When the (001) surface of high-temperature clinoenstatite (MgSiO3) (C2/c) (4.9 Å film) is calculated with PBE+D3, the conduction band minimum below the vacuum level is 2.21 eV.
We ran rVV10 on a 2D sheet of MoSTe (Cm) (3 monolayers) (remark: doubtful) and found that its ionization potential (IP) is 5.47 eV.